{"compound": "CH3O* dissociation to HCHO* + H* at the (111) surface of rhodium", "method": "rev-vdW-DF2", "remark": "this method missed its lab check", "barrier height from the adsorbed reactant to the transition state [eV]": 0.58}
{"compound": "cleavage of one Al–F bond in adsorbed Al(N(CH3)2)F2 to give adsorbed Al(N(CH3)2)F and F on Al-terminated Al3Ta(110)", "method": "RPBE//rev-vdW-DF2", "remark": "the top lies below the separated reactants or products", "barrier height from the adsorbed reactant to the transition state [eV]": 0.67, "transition-state energy relative to the gas-phase reactant [eV]": -1.08}
{"compound": "SiH(CH3)2* fragmentation step giving SiHCH3* + CH3* on an Ru(0001) slab", "method": "optB88-vdW//rev-vdW-DF2", "remark": "the same calculation in rev-vdW-DF2 missed its lab check", "barrier height from the adsorbed reactant to the transition state [eV]": 0.42}
{"compound": "surface step SiI(ads) → I(ads) + Si(ads) on Mo3Si(110) with Si termination", "method": "RPBE//rev-vdW-DF2", "remark": "the saddle has no imaginary mode on a rigid slab; the saddle is mainly another motion than the bond's breaking", "barrier height from the adsorbed reactant to the transition state [eV]": 0.28}
{"compound": "H elimination from cyclo[C(CH2CH3)CH2CH2CH2CH]* to give cyclo[C(CH2CH3)CH2CH2CHCH]* + H* on the Si-terminated (011) face of IrSi (b < a < c)", "method": "RPBE//rev-vdW-DF2", "remark": "the reactant is unbound in this method, so this means little", "barrier height from the adsorbed reactant to the transition state [eV]": 0.79}
{"compound": "*Hf(NH3)Cl2 → *Hf(NH2)Cl2 + *H on the Hf/N-terminated HfN(100) facet", "method": "optB88-vdW//rev-vdW-DF2", "remark": "the same calculation in rev-vdW-DF2 missed its lab check; the program warned about an electronic state; the barrier may be too low, as DFT didn't follow the whole path", "barrier height from the adsorbed reactant to the transition state [eV]": 0.64}
{"compound": "elementary step Mo(CH3C(O)CC(CH3)O)(ads) → Mo(ads) + CH3C(O)CC(CH3)O(ads) on the Mo(110) surface", "method": "RPBE//rev-vdW-DF2", "barrier height from the adsorbed reactant to the transition state [eV]": 0.62}
{"compound": "SiHI3* → SiHI2* + I* on Ru/Si-terminated RuSi(110) with the CsCl structure", "method": "r²SCAN+rVV10//rev-vdW-DF2", "remark": "the same calculation in rev-vdW-DF2 missed its lab check; it probably has a faster way to split; DFT didn't follow the whole path", "barrier height from the adsorbed reactant to the transition state [eV]": 0.07, "transition-state energy relative to the gas-phase reactant [eV]": -1.18}
{"compound": "transfer of one hydrogen atom from adsorbed HN(CH3)2 to the Mo/N-terminated β-Mo2N(001) surface to leave adsorbed N(CH3)2", "method": "rev-vdW-DF2", "remark": "this method missed its lab check", "barrier height from the adsorbed reactant to the transition state [eV]": 1.02, "transition-state energy relative to the gas-phase reactant [eV]": -0.49}
{"compound": "the reaction Al(C2H5)2F* → Al(C2H5)F* + C2H5* on Al/Ni-terminated NiAl(110)", "method": "r²SCAN+rVV10//rev-vdW-DF2", "remark": "the same calculation in rev-vdW-DF2 missed its lab check", "barrier height from the adsorbed reactant to the transition state [eV]": 0.21, "transition-state energy relative to the gas-phase reactant [eV]": -1.46}
{"compound": "NH2NH* fragmentation step giving NH2* + NH* on an Ir(111) slab", "method": "r²SCAN+rVV10//rev-vdW-DF2", "remark": "the same calculation in rev-vdW-DF2 missed its lab check", "barrier height from the adsorbed reactant to the transition state [eV]": 0.77}
{"compound": "reaction Nb(cyclo[CCHCHCHCH])(Cp)* → Nb(Cp)* + cyclo[CCHCHCHCH]* on Si-terminated NbSi2(10-12)", "method": "RPBE//rev-vdW-DF2", "remark": "the barrier may be far too high, as the path may not begin at the reactant's lowest pose", "barrier height from the adsorbed reactant to the transition state [eV]": 0.64}
{"compound": "surface step AlH(acac)* → AlH* + acac* on the Co(0001) surface", "system": "acac: acetylacetonate", "method": "optB88-vdW//rev-vdW-DF2", "remark": "the same calculation in rev-vdW-DF2 missed its lab check", "barrier height from the adsorbed reactant to the transition state [eV]": 1.62}
{"compound": "reaction TiF* → Ti* + F* on Si-terminated C54-TiSi2(111)", "method": "rev-vdW-DF2", "remark": "this method missed its lab check", "barrier height from the adsorbed reactant to the transition state [eV]": 1.03}
{"compound": "AlI(ads) → Al(ads) + I(ads) on Al3Ti(110) (Al termination)", "method": "RPBE//rev-vdW-DF2", "barrier height from the adsorbed reactant to the transition state [eV]": 0.57, "transition-state energy relative to the gas-phase reactant [eV]": -1.28}
{"compound": "reaction Ta(NH2)(Cp)* → Ta(Cp)* + NH2* on N-terminated ε-TaN(10-11)", "method": "RPBE//rev-vdW-DF2", "barrier height from the adsorbed reactant to the transition state [eV]": 0.34}